Calculations on a defect pair of iron at an interstitial site and hydrogen at an interstitial site in diamond cubic elemental silicon (charge +1, Cs symmetry, local vibrational mode: the highest of 2, mainly a stretch of Si-H) with r2SCAN yield an isotope shift of the harmonic wavenumber (D in place of the defect's H) of -397.4 cm-1, a harmonic H/D wavenumber ratio (D in place of the defect's H) of 1.396 and an isotope shift of the harmonic wavenumber (³⁰Si in place of ²⁸Si at a Si 1.64 Å from the defect's H) of -1.0 cm-1.